Within ωB97M-V//r²SCAN+rVV10, AlHMe2 adsorbed on α-cristobalite SiO2(101) with 2.4 OSiMe3 and 2.4 OH per nm² (not dissociated, surface concentration 0.61E14 cm-2) (remark: not checked against measurements; distant slab atoms move, so it may depend on the cell's size; one of several forms of this termination; counts from the monomer, though the vapour can be largely dimers) is found to have an adsorption energy, negative when adsorption is favourable of -1.18 eV.
the gas-phase ion-pair formation e⁻ + Co(MeCp)(CO)2 → Co(MeCp)(CO)⁻ + CO⁺ + e⁻ was studied in ωB97M-V//ωB97X-D3(BJ) (remark: not checked against measurements; the double hybrid and the other functionals disagree; spin-contaminated), where its 0 K thermochemical threshold energy equals 14.58 eV.